First-principles data

r²SCAN+D3(BJ)-ATM predicts that Bi₈PdRh₃ (space group C2/m) (remark: doubtful: the cell and its end members may not have kept one structure) has an energy of mixing from Bi2Pd and Bi2Rh in the I4/mmm structure of -14.75 meV/atom.